Simulation summary

Zr5CdPb3 in #193 by PET-MAD-S 1.6 (machine-learned potential) -> formation energy -0.37 eV per atom
Pb2SnS2Te in #164 by PET-OMat-S (machine-learned potential) -> formation energy -0.44 eV per atom
Ta2W5 in #166 by rMS-RPBEl (remark: doubtful: it includes the strain energy of another functional's geometry) -> formation energy -0.10 eV per atom
Cr2Pd4AgAu in #139 by optB86b-vdW (remark: doubtful: it includes the strain energy of another functional's geometry) -> formation energy -0.01 eV per atom
Al2SiSe in #122 by SevenNet-l3i5 (machine-learned potential) -> formation energy -0.23 eV per atom
InGa3Al8As12 in #8 by PBEsol+D3(BJ) (remark: doubtful: it includes the strain energy of another functional's geometry) -> formation energy -0.33 eV per atom
Cu3Ga8Ge4 in #5 by HSE (remark: doubtful: it includes the strain energy of another functional's geometry) -> formation energy 0.06 eV per atom
hafnium monoboride in #63 by r2SCAN+SOC (remark: doubtful: it includes the strain energy of another functional's geometry) -> formation energy -0.78 eV per atom; vs measured: HfB (phase not stated): formation enthalpy -47 kcal/mol (298 K)